DFT results

At the revPBE level, Ta2WPtSiGe3 in Pm (remark: doubtful: it includes the strain energy of another functional's geometry) shows a Ta2WPtSi4–Ta2WPtGe4 mixing energy (Pm endmembers as reference) of 1.213 meV atom⁻¹.